Computed values

clean (111) surface of copper, surface Cu atom (bonded to 9 Cu, and to Cl of the adsorbate; 0.1 Å above the adsorbate-free surface's top heavy atom; one of 4 alike) beside reacted SiCl4 (split into Cl3Si (on Cu) and Cl (on Cu)), coverage 1.14 per nm² by r2SCAN ΔSCF on r2SCAN+rVV10 geometries (remark: its lab check passed, but had no case like this; other products may be lower) => Cu 2p3/2 XPS peak position on a Fermi-referenced binding-energy scale calibrated with one measured line 932.55 eV, Cu 2p3/2 binding energy shift relative to the substrate peak -0.25 eV, initial-state contribution to the Cu 2p3/2 core-level shift relative to the substrate peak -0.36 eV, ΔBE_final(Cu 2p3/2) vs. substrate peak 0.11 eV